Crystal  Space group  Method  Bulk modulus B0 [GPa]
CsCl-type RuSi  Pm3̄m  PBE  254
ordered In₀.₂₅Ga₀.₇₅P  Cm  PBEsol  79